Pb₃Sn₂CdS₆ (C2/m)
functional: r2SCAN
wavenumber of the lowest-lying optical phonon at the Brillouin zone centre (negative if imaginary): 26.33 cm^-1

Mo₆C₅ (C2/m)
functional: r2SCAN
wavenumber of the lowest-lying optical phonon at the Brillouin zone centre (negative if imaginary): 73.59 cm^-1

BaRuGeO₆ (P312)
functional: SevenNet-l3i5 (machine-learned potential)
wavenumber of the lowest-lying optical phonon at the Brillouin zone centre (negative if imaginary): 79.00 cm^-1

CuPbSeF (P4/nmm)
functional: PBEsol
wavenumber of the lowest-lying optical phonon at the Brillouin zone centre (negative if imaginary): 36.88 cm^-1

KCoO2 (R-3m)
functional: PBEsol
wavenumber of the lowest-lying optical phonon at the Brillouin zone centre (negative if imaginary): 145.8 cm^-1

LuSc₂ZnN (P4/mmm)
functional: PBEsol+U+D3(BJ)
wavenumber of the lowest-lying optical phonon at the Brillouin zone centre (negative if imaginary): 112.5 cm^-1

ZrAgSi₂ (P4/nmm)
functional: HSE06
wavenumber of the lowest-lying optical phonon at the Brillouin zone centre (negative if imaginary): 67.87 cm^-1

PrFe₂C₂ (I4/mmm)
functional: PET-OMat-S (machine-learned potential)
wavenumber of the lowest-lying optical phonon at the Brillouin zone centre (negative if imaginary): 104.6 cm^-1

InAlO3 (R3c), -3% biaxial strain in the (10-10) plane, other dimensions held
functional: PBEsol
wavenumber of the lowest-lying optical phonon at the Brillouin zone centre (negative if imaginary): 143.7 cm^-1
mean high-frequency relative permittivity: 4.215
direction-averaged n(0): 2.053

TaCo₆Al₅ (Cmmm)
functional: PET-OMat-S (machine-learned potential)
wavenumber of the lowest-lying optical phonon at the Brillouin zone centre (negative if imaginary): 132.9 cm^-1

Sc2AsBi (P4/mmm)
functional: PBEsol
wavenumber of the lowest-lying optical phonon at the Brillouin zone centre (negative if imaginary): 67.73 cm^-1

Cu2HgPbS2Se2 (Fmm2)
functional: SevenNet-0 (machine-learned potential)
wavenumber of the lowest-lying optical phonon at the Brillouin zone centre (negative if imaginary): 33.78 cm^-1

Lu₉ZnGa₂ (Cmmm)
functional: SevenNet-0 (machine-learned potential)
remark: doubtful: it relaxed to a cell whose proportions differ from the given one's by over 8%
wavenumber of the lowest-lying optical phonon at the Brillouin zone centre (negative if imaginary): 38.42 cm^-1

lithium zinc germanate (I4̄2m)
functional: SevenNet-l3i5 (machine-learned potential)
wavenumber of the lowest-lying optical phonon at the Brillouin zone centre (negative if imaginary): 147.6 cm^-1

InCrGaF₆ (C2)
functional: HISS
wavenumber of the lowest-lying optical phonon at the Brillouin zone centre (negative if imaginary): 50.74 cm^-1

CaMg₅GaSn (C2/c)
functional: PET-MAD-S 1.6 (machine-learned potential)
wavenumber of the lowest-lying optical phonon at the Brillouin zone centre (negative if imaginary): 78.26 cm^-1